Simulation summary

Fe3CoNi4B4 (space group Amm2, no. 38) by r2SCAN meta-GGA => mean distance from Co to its 15 nearest neighbours 2.468 Å